Simulation summary

(101) surface of α-cristobalite SiO2 with a single-silanol density of 4.9 nm⁻², C atom (in C8H21HfN2O2; bonded to 2 H, N and C; one of 2 alike) of the adsorbed product of the step O-Hf(NEtMe)3* + glycol → O-Hf(NEtMe)2(OCH2CH2OH)* + HNEtMe (earlier: Hf(NEtMe)4 binds at O-H and loses NEtMe as HNEtMe), adsorbate coverage of 0.61 per nm²
functional: HSE06 ΔSCF on r²SCAN+rVV10 geometries
remark: its lab check passed, but had no case like this; the product may have lower forms
C 1s binding energy (referenced to the vacuum level of the adsorbate-free surface, calibrated to one measured line): 290.86 eV

clean molybdenum (110) surface, tricarbonyl(1,3-cyclohexadiene)ruthenium adsorbed, A = 1.12 nm² per cell
functional: r²SCAN+rVV10
ΔE_ads for the molecularly adsorbed state (negative = stable): -5.62 eV

one Sb atom on free-standing monolayer 1H-MoSe2 with a vacancy of one Mo and all its six Se neighbours
functional: rev-vdW-DF2 on r²SCAN+rVV10 geometries
remark: the same calculation in r2SCAN+rVV10 missed its lab check; the empty opening is metastable
adsorption energy at the most stable site, relative to the isolated atom (positive = bound): 6.48 eV
lowest-energy-site energy with respect to an adatom on the pristine monolayer: -6.13 eV

beta-Si3N4 (space group P63/m), Mg on Si's site next to a vacancy of N, in its lowest form at each charge
functional: DFT-r2SCAN
remark: not checked against measurements
defect relaxation volume in charge state -1 at EF = E_VBM: 3.5 Å³
relaxation volume for q = -1, EF at the CBM: 1.2 Å³
gradient of formation energy against tensile biaxial strain, (001) plane, charge -1, p-type limit (EF at VBM): -10 meV/%
strain derivative of the defect formation energy for uniaxial stress along [100] (tensile strain positive), charge state -1, EF at the VBM, minimum over defect orientations: -62 meV/%
upper limit over orientations of the formation energy vs. tensile strain slope, uniaxial stress along [100], charge -1, Fermi energy at the valence band edge: 33 meV/%

Cu(110) slab, initially bare, with I surface coverage of 5.6 atoms per square nanometre, removal of one surface atom as CuI2(g), surface area of 0.72 nm² per cell
functional: RPBE//r²SCAN+rVV10
remark: not checked against measurements; an upper bound
ΔE_rem (minimum over sites found, any ligands supplied by the surface): 2.82 eV

electron capture by gaseous Ir(O2CH)2 with loss of O2CH and rearrangement of the resulting Ir(O2CH)⁻ ion
functional: CCSD(T)//ωB97X-D3(BJ)
remark: not checked against measurements; a ground state's spin is unsure; spin-contaminated
thermodynamic threshold (T = 0 K): 3.12 eV

a-Al2O3 slab with 7.2 surface OH per nm², benzenethiol adsorbed, A = 1.11 nm² per cell
functional: ωB97M-V//r²SCAN+rVV10
remark: not checked against measurements; one patch of a glass that a learned potential made; the slab has a lower form
ΔE_ads for the molecularly adsorbed state (negative = stable): -1.13 eV

interstitial O2 molecule in a-InZnO with In:Zn = 5:1, at a site beside a void where it rests at charge 0 as a triplet O2 molecule, with O bonded to In at 2.64 Å, and O bonded to In at 2.47 Å
functional: DFT-r2SCAN
remark: a learned potential made the glass; not checked against measurements, and a related check on crystals missed; one site in one model
acceptor level (-/0) below Ec: 0.30 eV

Hf3P2 (space group Pnma, orthorhombic), relaxed using the r2SCAN functional, b the shortest axis and a the longest
functional: LAK + Boltzmann transport with a constant mean free path
remark: the same calculation in r2SCAN missed its lab check
1/(e·abs(mean RH)) at 295 K: 0.513 ×10²² cm⁻³
carrier Hall mobility normalised to a mean free path of 1 nm at 295 K: 4.31 cm² V⁻¹ s⁻¹

vapor-phase conversion of WF6 and AlH(CH3)2 into WHF5 and Al(CH3)2F by exchange of ligands
functional: CCSD(T)//ωB97X-D3(BJ)
remark: not checked against measurements; its basis overbinds saddles with such heavy atoms, so the barrier is probably too low
TS enthalpy at 298 K relative to separated reactants (singlet pathway, step 1 of 2): 0.0 kJ/mol

(2×1)-reconstructed Si(100) carrying one F on every dimer atom, etch step (*Si)2GeF2 + HF(g) → (*Si)GeF3 + *SiH (HF breaking the Ge-Si back bond; once the site has reacted with 1 F2; Ge in place of the reacting Si atom), surface area of 1.18 nm² per cell
functional: ωB97M-V//r²SCAN+rVV10
remark: not checked against measurements
E_ads of the reactant prior to reaction (more negative = stronger binding): -0.38 eV
reaction energy relative to the separated reactants: -0.30 eV

clean ruthenium (0001) surface, methanesulfonic acid adsorbed, A = 1.01 nm² per cell
functional: r²SCAN+rVV10
remark: a lower, reacted state exists
ΔE_ads for the molecularly adsorbed state (negative = stable): -1.14 eV

gaseous Ru(CO), name: carbonylruthenium
functional: ωB97M-V without VV10//ωB97X-D3(BJ)
remark: not checked against measurements
orientationally averaged static electronic polarizability: 8.11 Å³

Cu(CH3C(O)CHC(CH2)O)(acac) adsorbed on Al-terminated θ-CuAl2(001), acac: acetylacetonate
functional: r²SCAN+rVV10//rev-vdW-DF2
remark: the same calculation in rev-vdW-DF2 missed its lab check; the surface itself rearranges; a bond is so stretched that an adsorbate may be little more than its pieces
formation energy relative to Cu(s), CH4(g), H2O(g) and H2(g): 8.07 eV

nitrogen in-diffusion at Rh(111), 6 N adatoms per cell (10.6 per nm²), the least tightly bound one going from its lowest-energy adsorbed state to its lowest-energy absorbed state up to 2.15 Å deep, the rest staying on the surface
functional: rev-vdW-DF2
remark: not checked against measurements; metastable, as a structure with two adatoms bonded lies lower; the saddle leads to a state with a displaced host atom
energy barrier for the entire pathway, neglecting zero-point vibrational energy: 1.07 eV
shift in activation energy due to zero-point vibrations: -0.01 eV
rate prefactor ν at 300 °C: 6.9e+12 s⁻¹

gas-phase DEA channel Ni(NH2)2 + e⁻ → Ni(NH2) + NH2⁻
functional: ωB97M-V//ωB97X-D3(BJ)
remark: not checked against measurements
thermodynamic threshold (T = 0 K): 2.62 eV

prereaction complex for the ligand exchange Al(CH3)2Cl(g) + BH3(g) → AlH(CH3)Cl(g) + BH2CH3(g), spin singlet
functional: r²SCAN-D4//ωB97X-D3(BJ)
remark: not checked against measurements
enthalpy relative to the separated reactants at 298 K: -93.1 kJ/mol

hydrolysis of the Si–N bond in the silicon nitride cluster model Si(OH)3-NHSiF3 by water in aqueous solution, associative mechanism, in pure water, 3 extra water molecules treated explicitly
functional: ωB97M-V/C-PCM//B3LYP-D4
remark: this method missed its lab check
reactant-complex free energy at 25 °C, referenced to the free reactants: 12.4 kJ/mol
Gibbs free energy change for forming the intermediate adduct from the separated reactants at 25 °C: 88.0 kJ/mol
ΔG‡ of the second TS (Si–N scission with H transfer, 25 °C) measured from the separated reactants: 94.4 kJ/mol
relative Gibbs energy of the post-reaction complex (25 °C, separated reactants as zero): -11.0 kJ/mol

InMe3 adsorbed on TiN(111), with a full layer of O in the places of the next N, and H on one O in three, non-dissociative adsorption, θ = 1.08 nm⁻²
functional: r²SCAN+rVV10
remark: an idealized termination
net charge of the adsorbed species by Bader partitioning: 0.02 e
work function shift upon adsorption: 0.57 eV

amorphous HfO2 on an amorphous SiO2 substrate, O vacancy (charge 0; 5.5 Å into the amorphous HfO2 from the interface; nearest its centre are Hf at 2.0 Å, Hf at 2.1 Å and Hf at 2.2 Å) in a stack
functional: PBEsol on HSE06 geometries
remark: atoms' shifts narrowly missed their lab check; one small model of the interface
initial-state ΔBE(O 1s) due to the defect (single atom, higher ΔBE of 2 site types 2.7 Å from defect center): 0.07 eV
defect-induced initial-state O 1s binding-energy shift averaged over 2 atoms 2.9 Å from the defect center: 0.05 eV
defect-induced initial-state O 1s core-level shift for one atom 3.0 Å from the defect center: -0.02 eV
defect-induced initial-state O 1s core-level shift for one atom 3.1 Å from the defect center: 0.01 eV
defect-induced initial-state O 1s core-level shift for one atom 3.2 Å from the defect center: 0.03 eV
defect-induced initial-state O 1s binding-energy shift averaged over 2 atoms 3.5 Å from the defect center: 0.01 eV

aqueous cleavage of the Si-O bond of Si(CH3)3-OSi(OH)3 (a cluster model of a silylated oxide or low-k film) by OH⁻ with N(CH3)4⁺, associative route in 1 M pre-associated etchant with 3 extra explicit solvent waters
functional: ωB97M-V/C-PCM//B3LYP-D4
remark: this method missed its lab check
reactant-complex free energy at 25 °C, referenced to the free reactants: -26.3 kJ/mol
ΔG_TS1 relative to the sum of the isolated reactants (Si–O bond making, T = 25 °C): 61.2 kJ/mol
Gibbs free energy change for forming the intermediate adduct from the separated reactants at 25 °C: 46.7 kJ/mol
Gibbs free energy of TS2 (Si–O bond cleavage) relative to the separated reactants at 25 °C: 49.6 kJ/mol
relative Gibbs energy of the post-reaction complex (25 °C, separated reactants as zero): -8.8 kJ/mol

amorphous MoO3 with 4.1 OH per nm² (a model of molybdenum's native oxide), tricarbonyl(trimethylenemethane)ruthenium adsorbed on a full inhibitor layer of (dimethylamino)trimethylsilane (bound by SiMe3(NMe2) + H* → SiC3H9* + C2H7N; 2.7 per nm²), 1.46 nm² cell, gas at 10 Pa
functional: transition-state theory on HSE06-D3(BJ)//r²SCAN+rVV10
remark: not checked against measurements; one patch of a glass that a learned potential made; with estimated vibrations
log₁₀ of the equilibrium fractional surface coverage of the undissociated molecule at 250 °C, reactions excluded: -9.5

hydroxylated ZrO2(-111) in the monoclinic phase, with 4.5 bridging OH/nm², HfCl4 adsorbed on a full inhibitor layer of butanethiol (bound by BuSH + OH* → C4H9S* + H2O; 3.0 per nm²), A = 1.33 nm² per cell
functional: transition-state theory on HSE06-D3(BJ)//r²SCAN+rVV10
remark: not checked against measurements; with estimated vibrations
Arrhenius activation energy Ea,des for desorption of the intact molecule, T = 250 °C: 2.87 eV
log10(k_des/s⁻¹) for molecular desorption at 150 °C: -16.9
log10(k_des/s⁻¹) for molecular desorption at 250 °C: -10.3
log10(k_des/s⁻¹) for molecular desorption at 350 °C: -5.9

Ni5P2 (space group P63cm)
functional: rev-vdW-DF2
remark: has imaginary modes
ω_max (no LO–TO splitting): 432 cm⁻¹
phonon zero-point energy: 0.040 eV atom⁻¹
S_vib at 298 K per mole of formula units: 201.1 J/(mol K)